When a short-circuited capacitor of tetragonal P4mm KNbO₃(001) with TiC(001) electrodes (17 cation planes thick, ending in NbO2, rock-salt TiC strained to fit the film, abrupt single-domain model) is calculated with TASK on r²SCAN+rVV10 geometries (remark: the same calculation in r2SCAN+rVV10 missed its lab check; the electrode is strained by up to 8.1%; sensitive to the k-mesh; carriers spilled into the film in r2SCAN+rVV10, so barriers and fields reflect a pinned band edge, not the interface; includes any change in the interface's bonding), the Φn(P away from electrode) − Φn(P toward electrode) is 0.38 eV.

We ran LDA on r²SCAN+rVV10 geometries on a wurtzite-phase Al₀.₆₇Sc₀.₃₃N(0001) layer between two tantalum (110) contacts held at the same potential (8 cation planes thick, ordered alloy with zigzag chains of the rarer cation, bcc Ta strained to fit the film, single domain) (remark: the same calculation in r2SCAN+rVV10 missed its lab check; the electrode is strained by up to 5.2%; an interface reacted; includes any change in the interface's bonding) and found that its Φn(P away from electrode) − Φn(P toward electrode) is -0.06 eV.

When a short-circuited WN(0001)/Hf₀.₅Zr₀.₅O₂(001)/WN(0001) capacitor with a polar Pca2_1 film and W-terminated electrodes (single-domain ordered-alloy film of 8 cation layers, abrupt interfaces, NiAs-type WN coherently strained to the film, cubic fluorite as the polarization reference) is calculated with RPBE on r²SCAN+rVV10 geometries (remark: the same calculation in r2SCAN+rVV10 missed its lab check; the electrode is strained by up to 7.2%; includes any change in the interface's bonding), the Φn(P away from electrode) − Φn(P toward electrode) is 0.05 eV.

When a capacitor at V = 0 (film: wurtzite AlN (0001), both electrodes: VN (111) with V termination) (8 cation layers thick, rock-salt VN strained to match the film, abrupt interfaces, single domain) is calculated with LDA on r²SCAN+rVV10 geometries (remark: the same calculation in r2SCAN+rVV10 missed its lab check; the electrode is strained by up to 5.6%; an electrode reconstructed; includes any change in the interface's bonding), the Φn(P away from electrode) − Φn(P toward electrode) is -1.20 eV.

We ran RPBE on r²SCAN+rVV10 geometries on the W/o-Hf₀.₅Zr₀.₅O₂/W stack in short circuit ((001)-oriented Pca2_1 film, (110)-oriented metal) (8 cation planes thick, ordered alloy, bcc W strained to fit the film, abrupt single-domain model, polarization counted from cubic fluorite, with La in place of all the outermost cations and 1/2 O removed for each outermost cation at its top interface, at the top electrode) (remark: the same calculation in r2SCAN+rVV10 missed its lab check; includes any change in the interface's bonding) and found that its Φn(P away from electrode) − Φn(P toward electrode) is 0.66 eV.

When a shorted capacitor of polar (Pca21) Hf0.5Zr0.5O2 (001) between B-ended ZrB2(0001) electrodes (8 cation planes thick, ordered alloy, AlB2-type ZrB2 strained to fit the film, abrupt single-domain model, polarization counted from cubic fluorite) is calculated with RPBE on r²SCAN+rVV10 geometries (remark: the same calculation in r2SCAN+rVV10 missed its lab check; includes any change in the interface's bonding), the Φn(P away from electrode) − Φn(P toward electrode) is -0.37 eV.

When a shorted capacitor of polar (Pca21) Hf0.5Zr0.5O2 (001) between Ti-ended TiN(111) electrodes (8 cation planes thick, ordered alloy, at -1% biaxial strain, rock-salt TiN strained to fit the film, abrupt single-domain model, polarization counted from cubic fluorite) is calculated with LDA on r²SCAN+rVV10 geometries (remark: the same calculation in r2SCAN+rVV10 missed its lab check; includes any change in the interface's bonding), the Φn(P away from electrode) − Φn(P toward electrode) is 0.08 eV.

When a SrRuO₃/t-BaTiO₃ (P4mm)/SrRuO₃ (001) junction with SrO-terminated electrodes at zero bias (short circuit) (17 cation planes thick, ending in TiO2, cubic perovskite SrRuO3 strained to fit the film, abrupt single-domain model, with Zr in place of all the outermost cations at its top interface, at the top electrode) is calculated with PBEsol on r²SCAN+rVV10 geometries (remark: the same calculation in r2SCAN+rVV10 missed its lab check; a band edge is near the Fermi level in r2SCAN+rVV10, so carriers may spill into the film; includes any change in the interface's bonding), the Φn(P away from electrode) − Φn(P toward electrode) is 0.24 eV.

When a shorted capacitor of polar (Pca21) ZrO2 (111) between W-ended WN(0001) electrodes (6 cation planes thick, NiAs-type WN strained to fit the film, abrupt single-domain model, polarization counted from cubic fluorite) is calculated with PBEsol on r²SCAN+rVV10 geometries (remark: the same calculation in r2SCAN+rVV10 missed its lab check; includes any change in the interface's bonding), the Φn(P away from electrode) − Φn(P toward electrode) is -0.54 eV.

When a shorted capacitor of tetragonal (P4mm) PbTiO3 (001) between SrO-ended SrIrO3(001) electrodes (17 cation planes thick, ending in TiO2, cubic perovskite SrIrO3 strained to fit the film, abrupt single-domain model) is calculated with PBEsol on r²SCAN+rVV10 geometries (remark: the same calculation in r2SCAN+rVV10 missed its lab check; carriers spilled into the film in r2SCAN+rVV10, so barriers and fields reflect a pinned band edge, not the interface; includes any change in the interface's bonding), the Φn(P away from electrode) − Φn(P toward electrode) is 1.25 eV.

We ran r²SCAN+rVV10 on a wurtzite-phase AlN(0001) layer between two vanadium (110) contacts held at the same potential (8 cation layers, mismatch taken up by straining the bcc V, abrupt interfaces, no domain walls) (remark: this method missed its lab check; includes any change in the interface's bonding) and found that its Φn(P away from electrode) − Φn(P toward electrode) is -1.14 eV, its n-type SBH difference between polarization states (away from minus toward the electrode, scaled to large film thickness) is -1.09 eV and its effective screening length of the electrodes is -0.036 Å.

When a shorted capacitor of wurtzite ZnO (0001) between Pd(111) electrodes (8 cation planes thick, fcc Pd strained to fit the film, abrupt single-domain model) is calculated with PBEsol with a finer k-mesh on r²SCAN+rVV10 geometries (remark: the same calculation in r2SCAN+rVV10 missed its lab check; sensitive to spin; a band edge is near the Fermi level in r2SCAN+rVV10, so carriers may spill into the film; includes any change in the interface's bonding), the Φn(P away from electrode) − Φn(P toward electrode) is -0.17 eV.

When the Mo/o-Hf₀.₅Zr₀.₅O₂/Mo stack in short circuit ((001)-oriented Pca2_1 film, (110)-oriented metal) (8 cation planes thick, ordered alloy, bcc Mo strained to fit the film, abrupt single-domain model, polarization counted from cubic fluorite, with W in place of all the outermost cations and 1 O added for each outermost cation at its top interface, at the top electrode) is calculated with PBEsol with a finer k-mesh on r²SCAN+rVV10 geometries (remark: the same calculation in r2SCAN+rVV10 missed its lab check; includes any change in the interface's bonding), the Φn(P away from electrode) − Φn(P toward electrode) is 0.76 eV.

We ran PBEsol on r²SCAN+rVV10 geometries on a short-circuited capacitor of tetragonal P4mm PbTiO₃(001) with VN(001) electrodes (17 cation planes thick, ending in PbO, rock-salt VN strained to fit the film, abrupt single-domain model) (remark: the same calculation in r2SCAN+rVV10 missed its lab check; the electrode is strained by up to 5.3%; carriers spilled into the film in r2SCAN+rVV10, so barriers and fields reflect a pinned band edge, not the interface; includes any change in the interface's bonding) and found that its Φn(P away from electrode) − Φn(P toward electrode) is -0.07 eV.

When the Ru/o-Hf₀.₅Zr₀.₅O₂/Ru stack in short circuit ((111)-oriented Pca2_1 film, (0001)-oriented metal) (6 cation planes thick, ordered alloy, hcp Ru strained to fit the film, abrupt single-domain model, polarization counted from cubic fluorite, with 1/2 O removed and 1/2 F added for each outermost cation at its top interface, at the top electrode) is calculated with RPBE on r²SCAN+rVV10 geometries (remark: the same calculation in r2SCAN+rVV10 missed its lab check; includes any change in the interface's bonding), the Φn(P away from electrode) − Φn(P toward electrode) is -0.27 eV.

When a wurtzite-phase Al₀.₆₇Sc₀.₃₃N(0001) layer between two platinum (111) contacts held at the same potential (thickness 6 cation planes, cation-ordered alloy (zigzag chains of the less abundant cation), fcc-Pt strained in plane to the ferroelectric, atomically sharp interfaces, monodomain) is calculated with spin-polarized r²SCAN+rVV10 on geometries relaxed without spin (remark: the same calculation in r2SCAN+rVV10 missed its lab check; the film is so thin that its interfaces distort its middle; includes any change in the interface's bonding), the Φn(P away from electrode) − Φn(P toward electrode) is -0.21 eV.

When a shorted capacitor of wurtzite Al0.67Sc0.33N (0001) between Si-ended NiSi2(111) electrodes (8 cation planes thick, ordered alloy with zigzag chains of the rarer cation, fluorite-type NiSi2 strained to fit the film, abrupt single-domain model) is calculated with RPBE on r²SCAN+rVV10 geometries (remark: the same calculation in r2SCAN+rVV10 missed its lab check; includes any change in the interface's bonding), the Φn(P away from electrode) − Φn(P toward electrode) is -0.10 eV.

When a shorted capacitor of tetragonal (P4mm) BaTiO3 (001) between SrO-ended SrIrO3(001) electrodes (17 cation planes thick, ending in TiO2, cubic perovskite SrIrO3 strained to fit the film, abrupt single-domain model) is calculated with PBEsol on r²SCAN+rVV10 geometries (remark: the same calculation in r2SCAN+rVV10 missed its lab check; a band edge may be pinned at the Fermi level; includes any change in the interface's bonding), the Φn(P away from electrode) − Φn(P toward electrode) is 0.56 eV.

We ran r²SCAN+rVV10 on a short-circuited MoN(0001)/ZrO₂(111)/MoN(0001) capacitor with a polar Pca2_1 film and N-terminated electrodes (6-cation-layer monodomain film, abrupt interfaces, NiAs-type MoN electrodes strained to match, cubic fluorite as the polarization reference) (remark: this method missed its lab check; an electrode reconstructed; includes any change in the interface's bonding) and found that its Φn(P away from electrode) − Φn(P toward electrode) is 0.31 eV, its n-type SBH difference between polarization states (away from minus toward the electrode, scaled to large film thickness) is 0.40 eV and its effective screening length of the electrodes is 0.056 Å.

When a shorted capacitor of wurtzite AlN (0001) between C-ended TaC(111) electrodes (8 cation planes thick, rock-salt TaC strained to fit the film, abrupt single-domain model) is calculated with PBEsol with a finer k-mesh on r²SCAN+rVV10 geometries (remark: the same calculation in r2SCAN+rVV10 missed its lab check; includes any change in the interface's bonding), the Φn(P away from electrode) − Φn(P toward electrode) is -1.58 eV.

We ran LDA on r²SCAN+rVV10 geometries on a shorted capacitor of wurtzite AlN (0001) between Al(111) electrodes (6 cation planes thick, fcc Al strained to fit the film, abrupt single-domain model) (remark: the same calculation in r2SCAN+rVV10 missed its lab check; the film is so thin that its interfaces distort its middle; an electrode reconstructed; includes any change in the interface's bonding) and found that its Φn(P away from electrode) − Φn(P toward electrode) is -0.07 eV.

When a polar tetragonal (P4mm) PbZr₀.₅Ti₀.₅O₃(001) slab between the (001) faces of two short-circuited aluminum electrodes (17 cation planes thick, ending in (Zr,Ti)O2, ordered alloy, fcc Al strained to fit the film, abrupt single-domain model) is calculated with LDA on r²SCAN+rVV10 geometries (remark: the same calculation in r2SCAN+rVV10 missed its lab check; carriers spilled into the film in r2SCAN+rVV10, so barriers and fields reflect a pinned band edge, not the interface; includes any change in the interface's bonding), the Φn(P away from electrode) − Φn(P toward electrode) is -0.62 eV.

When a tetragonal P4mm BaTiO₃(001) slab between two Ir-terminated IrAl(001) contacts held at the same potential (16 cation planes thick, ending in TiO2 below and BaO above, CsCl-type IrAl strained to fit the film, abrupt single-domain model, at the top electrode) is calculated with spin-polarized r²SCAN+rVV10 on geometries relaxed without spin (remark: the same calculation in r2SCAN+rVV10 missed its lab check; the electrode is strained by up to 6.2%; carriers spilled into the film in r2SCAN+rVV10, so barriers and fields reflect a pinned band edge, not the interface; includes any change in the interface's bonding), the Φn(P away from electrode) − Φn(P toward electrode) is -0.94 eV.

We ran PBEsol with a finer k-mesh on r²SCAN+rVV10 geometries on a shorted capacitor of tetragonal (P4mm) PbTiO3 (001) between SrO-ended SrRuO3(001) electrodes (25 cation planes thick, ending in TiO2, cubic perovskite SrRuO3 strained to fit the film, abrupt single-domain model) (remark: the same calculation in r2SCAN+rVV10 missed its lab check; sensitive to spin; carriers spilled into the film in r2SCAN+rVV10, so barriers and fields reflect a pinned band edge, not the interface; includes any change in the interface's bonding) and found that its Φn(P away from electrode) − Φn(P toward electrode) is 1.58 eV.